a 4-layer stack of BN in Ab Bc Ca Ac stacking, sites lettered from the bottom, anions in capitals by r2SCAN+rVV10 (remark: not checked against measurements) → share of the conduction band minimum on layer 1 from the bottom 5 %, share of the conduction band minimum on layer 2 from the bottom 23 %, share of the conduction band minimum on layer 3 from the bottom 47 %, share of the conduction band minimum on layer 4 from the bottom 25 %